{"compound": "CuNiCo₂", "space_group": "P3m1", "method": "GGA-PBEsol", "net magnetization [μB per atom]": 0.9}